Task: estimate the r²SCAN+U result for AlTi(BO3)2 (P2/c, no. 13) (remark: the magnetic order is undecided).
Answer: total magnetic moment per atom 0.1 μ_B/atom

Task: estimate the r²SCAN+rVV10 result for V2WSe3S3 (P63cm, no. 185).
Answer: total magnetic moment per atom 0.0 μ_B/atom

Task: estimate the r²SCANh result for Ba4Ti4(CN2)F22 (P-1).
Answer: heat of formation -3.6 eV atom⁻¹

Task: estimate the r²SCAN+U result for LiFeInWO6 (P1).
Answer: heat of formation -2.0 eV atom⁻¹

Task: estimate the r²SCAN result for MoO3 (R-3c).
Answer: mass per unit volume 4.70 g cm⁻³, formation energy with respect to competing phases 106 meV/atom and cohesive energy (E_coh) 5.50 eV atom⁻¹
Measurements on MoO3 (rhombic, Pnma) find a density of 4.7 g/cm³ and a cohesive energy of 5.5367 eV per atom (0 K).

Q: What does r²SCAN give for ZrSn3O8 (P2, no. 3)?
A: The calculated lowest direct bandgap is 3.19 eV.

Task: estimate the r²SCAN result for a (11-20)-oriented surface of MoCrC2 (P-6m2, no. 187) (nonmagnetic calculation).
Answer: vacuum work function 4.3 eV

Task: estimate the r²SCAN+rVV10 result for a (100)-oriented surface of olivine-type Mg2SnSe4.
Answer: surface energy 0.4 J m-2

Task: estimate the r²SCAN result for DyMg2Rh3 (P4/mmm).
Answer: bulk modulus K 123 GPa

Q: What does r²SCAN, of the electrons alone, at long wavelengths give for PbGeTe2 (R3m, no. 160)?
A: The birefringence Δn is 0.244 and the refractive index n is 5.592.

Task: estimate the r²SCAN result for LiAl2Ti2NbO10 (Amm2).
Answer: bulk modulus K 152 GPa

Task: estimate the r²SCAN result for BaYAlTiO6 (Cm, no. 8).
Answer: bulk modulus K 147 GPa

Task: estimate the r²SCANh result for Ca2CrVO6 (P21/c, no. 14).
Answer: calculated lowest direct bandgap 1.85 eV, mass per unit volume 4.40 g cm⁻³ and formation energy with respect to competing phases 51 meV/atom

Q: What does r²SCAN give for Sc4ON3 (Pm-3m, no. 221)?
A: The calculated bandgap energy is 0.0 eV.

Q: What does GW (G₀W₀@r²SCAN) give for ZnAl4ON4 (R3m)?
A: The calculated bandgap energy is 3.5 eV.

Task: estimate the HSE result for Ba3Lu2Y2O9 (R3) (temperature: 300).
Answer: BTE-calculated κ_latt in the direction of easiest heat flow at 300 K (DFT-HSE06) 1.55 W/(m K), average lattice thermal conductivity without isotope scattering at 300 K from the Boltzmann transport equation using HSE06 1.30 W/(m K), relative contribution of four-phonon processes to the scattering of heat-carrying modes at 300 K, from the Boltzmann transport equation with HSE06 10.4 %, Λ_50 at 300 K (phonon BTE, HSE06) 6.8 nm, phonon thermal conductivity along a at 300 K from the BTE with HSE06 force constants 1.18 W/(m K) and lattice thermal conductivity along the b axis at 300 K from the Boltzmann transport equation with HSE06 1.18 W/(m K)

Task: estimate the a photodiode's simulation (drift-diffusion from r²SCAN and HSE06, with an input set by hand) result for CuBS2 (I-42d) (wavelength: 355, thickness: 2000, diameter: 80, bias: 5, gap: HSE06, bands: semilocal, shift: 0.26) (remark: with an input set by hand).
Answer: photodetector bandwidth 10.27 GHz, QE at 355 nm 26 %, efficiency-bandwidth product 2.69 GHz and saturation current density J_sat 1180.8 A/cm²

Task: estimate the Ziman's formula (on r²SCAN's electron-phonon coupling, with PBEsol's spin-orbit correction) result for ScHf3B2BiS (P3m1, no. 156) (spin-orbit: if heavy).
Answer: (1/ρ)(dρ/dT) of the phonon-limited resistivity at 300 K in r2SCAN with any SOC correction 0.390 % per K

Q: What does r²SCAN with the gap of HSE06, with independent particles give for Cu2MnTe2 (R-3m)?
A: The extinction coefficient κ of the film at a wavelength of 193 nm is 2.26 and the refractive index n of the film at 193 nm is 2.27.

Q: What does r²SCAN give for MgBeMo3O8 (P3m1, no. 156) (temperature: 300)?
A: The lattice thermal conductivity along the most conductive direction at 300 K (BTE, r2SCAN) is 20.10 W/(m K), the isotope-pure κ_ph at T = 300 K, averaged over directions (BTE, r2SCAN) is 19.07 W/(m K), the four-phonon scattering fraction for heat-carrying modes at 300 K from the Boltzmann transport equation with r2SCAN is 2.1 %, the κ-weighted median phonon MFP (r2SCAN, BTE, 300 K) is 85.9 nm, the κ_ph,a (300 K, r2SCAN BTE) is 20.10 W/(m K) and the r2SCAN lattice thermal conductivity κ_L in the b direction at 300 K from the phonon Boltzmann equation is 20.10 W/(m K).

Task: estimate the r²SCAN result for a (10-17)-oriented surface of La4Ti3O12 (R-3, no. 148).
Answer: surface energy 1.1 J m-2

Q: What does r²SCAN+U give for Bi8Fe5Cr3O24 (P1, no. 1)?
A: The calculated bandgap energy is 2.0 eV.

Task: estimate the anisotropic Eliashberg theory in r²SCAN result for Nb5NiAl2 (I4/mcm) (spin-orbit: if heavy).
Answer: r2SCAN superconducting critical temperature from the anisotropic Eliashberg equations with any spin–orbit coupling (SOC) correction applied 1.8 K

Q: What does r²SCAN+U give for NaCa2Ni2V2O8(AsO4) (P21/c, no. 14)?
A: The average volume per atom is 12 Å3/atom.

Task: estimate the r²SCAN+rVV10 result for GaAlSb2 (P-4m2, no. 115) (temperature: 300).
Answer: lattice thermal conductivity along the most conductive direction at 300 K (BTE, r2SCAN) 43.50 W/(m K), isotope-pure κ_ph at T = 300 K, averaged over directions (BTE, r2SCAN) 42.94 W/(m K), 4ph share of heat-carrying phonon scattering at T = 300 K in vdW-corrected r2SCAN 21 %, κ-weighted median phonon MFP (r2SCAN, BTE, 300 K) 1094.0 nm, κ_ph,a (300 K, r2SCAN BTE) 43.50 W/(m K) and r2SCAN lattice thermal conductivity κ_L in the b direction at 300 K from the phonon Boltzmann equation 43.50 W/(m K)

Q: What does r²SCAN with spin-orbit coupling give for Cu2HgSnSe4 (P-421m, no. 113)?
A: The r2SCAN momentum separation of the Weyl points (WPs) lying closest to E_F is 0.00 Å⁻¹.

Q: What does r²SCAN+U give for MnSn(BO3)2 (R-3, no. 148) (temperature: 300) (remark: without scattering by spins)?
A: The maximum directional κ_L at 300 K from the r2SCAN+U phonon Boltzmann transport equation is 12.49 W/(m K), the directionally averaged isotopically pure lattice thermal conductivity κ_lat at 300 K from the Boltzmann transport equation with r²SCAN+U is 11.34 W/(m K), the lattice thermal conductivity along the a axis at 300 K from the Boltzmann transport equation with r2SCAN+U is 12.49 W/(m K), the lattice thermal conductivity along the b axis at 300 K (BTE, r2SCAN+U) is 12.49 W/(m K) and the phonon thermal conductivity in the c direction at 300 K from the BTE with r2SCAN+U force constants is 8.12 W/(m K).

Q: What does r²SCAN give for LiAgGe2Cl6 (Pa-3, no. 205) (window: 120 400) (remark: with a line 67% as strong at 162 cm⁻¹)?
A: The wavenumber of the most intense Raman band in the 120–400 cm⁻¹ region is 358 cm-1.

Q: What does r²SCAN+rVV10 give for Hg2GeS2 (P-4m2, no. 115)?
A: The average volume per atom is 25 Å3/atom.

Q: What does r²SCAN give for HfTaB2 (Amm2, no. 38)?
A: The average volume per atom is 12 Å3/atom.

Task: estimate the strained cells' levels (r²SCAN, without spin-orbit coupling) result for TlCu3S2 (P-3m1) (temperature: 900, bands: hse06, carriers: holes, doping: 19).
Answer: deformation potential constant for holes 0.7 eV

Q: What does phonons at Γ and the response to a field (r²SCAN) give for ThRhSb (F-43m, no. 216) (temperature: 900, bands: hse06, carriers: holes, doping: 19)?
A: The low-frequency dielectric constant used as input to AMSET is 25.7 and the ħω_po is 18 meV.